First-principles data

Q: What does r2SCAN+rVV10 give for the reaction O-H* + BCl3 → O-BCl2* + HCl on amorphous SiO₂ with 4.1 OH/nm² (1.45 nm² cell) (remark: one patch of a glass that a learned potential made; the slab has a lower form)?
A: The atoms-in-molecules (AIM) charge of the reacting B atom at the transition state is 2.17 e and the atoms-in-molecules (AIM) charge of the reacting Cl atom at the transition state is -0.64 e.